Mo2GaC MAX phase, silver-for-molybdenum substitution (Ag_Mo), doped with 6.25% silver / BEEF-vdW / average DOS within approximately ±0.4 eV of the Fermi level 0.562 states/eV per atom
Cr2NiB2 (Immm) / DFT-PBEsol / average DOS within approximately ±0.4 eV of the Fermi level 0.630 states/eV per atom
Mg8LaAg4 (I4/mmm), lead-for-silver substitution (Pb_Ag), doped with 6.25% lead / DFT-r2SCAN / average DOS within approximately ±0.4 eV of the Fermi level 0.481 states/eV per atom
Fe3Al4 (C2/m), gold-for-iron substitution (Au_Fe) (next to 8 Al and 4 Fe), doped with 11.1% gold / DFT-HSE06 / average DOS within approximately ±0.4 eV of the Fermi level 0.211 states/eV per atom / spin polarization around the Fermi energy -17.46 % / cell spin magnetic moment 17.17 μB / maximum local spin moment 2.690 μB
Sc3N2 (R-3m), S substituting for N, 1 in 14 / DFT-r2SCAN / average DOS within approximately ±0.4 eV of the Fermi level 0.575 states/eV per atom
CaScGa (P4/nmm) / DFT-r2SCAN (remark: doubtful: the average over energy may be far from the value at the Fermi level itself, and can even change the other way) / average DOS within approximately ±0.4 eV of the Fermi level 0.542 states/eV per atom
SrPdAg4 (F-43m), neutral Pd-on-Ag antisite, 24-atom cell / DFT-PBEsol / average DOS within approximately ±0.4 eV of the Fermi level 0.291 states/eV per atom
HfTa2Rh3Zn6 (Cmm2) / DFT-PBEsol / average DOS within approximately ±0.4 eV of the Fermi level 0.499 states/eV per atom / Hill shear modulus 60.33 GPa / Hill Young's modulus EH 159.9 GPa / highest Γ-point phonon frequency of the simulation cell 209.1 cm^-1 / energy relative to the composition-weighted average of TaRhZn2 and HfRhZn2 in their P4mm forms 7.621 meV/atom / VRH Poisson's ratio 0.325